r2SCAN-D4//ωB97X-D3(BJ) predicts that the gas-phase electron-impact dissociative ionization SiH2Cl2 + e⁻ → Cl⁺ + SiH2Cl + 2e⁻ (remark: not checked against measurements) has a 0 K thermochemical threshold energy of 17.63 eV. PBE0-D3(BJ)//ωB97X-D3(BJ) predicts that the gas-phase dissociative electron attachment e⁻ + ZnMe(CH2Ph) → ZnMe + CH2Ph⁻ (remark: not checked against measurements) has a 0 K thermochemical threshold energy of 1.68 eV. ωB97M-V//ωB97X-D3(BJ) gives the gas-phase dissociative ionization e⁻ + CoMe(CO)4 → CoMe(CO)3 + CO⁺ + 2 e⁻ (remark: not checked against measurements; a ground state's spin is unsure) a 0 K thermochemical threshold energy of 15.28 eV. B2GP-PLYP-D3(BJ)//ωB97X-D3(BJ) gives e + SiFBrI → I + SiFBr+ + 2e (dissociative ionization, gas phase) (remark: not checked against measurements) a 0 K thermochemical threshold energy of 11.12 eV.